Simulation summary

r2SCAN+rVV10 gives pyridine adsorbed on GaN(10-10), with one F on each top Ga and one H on each top N (coverage 1.01 per nm², intact) a shortest hydrogen bond (N-H···N, from the surface's H to the acceptor) of 1.77 Å.
r2SCAN+rVV10 predicts that pyridine adsorbed on α-quartz SiO2(10-10) with 7.6 vicinal silanols per nm² (molecularly adsorbed at 0.76 per nm²) has a shortest hydrogen bond (O-H···N, from the surface's H to the acceptor) of 1.55 Å.